When monoclinic Y$_2$Pd$_3$Ag$_4$ (space group C2/m, #12) is calculated with DFT-r2SCAN, the volume-specific absorption cross-section σ$_{abs}$/V of a small sphere in H₂O (400–700 nm) is 17 μm²/μm³ and the volume-specific absorption cross-section σ$_{abs}$/V of a small sphere in H₂O (700–1350 nm) is 8.4 μm²/μm³.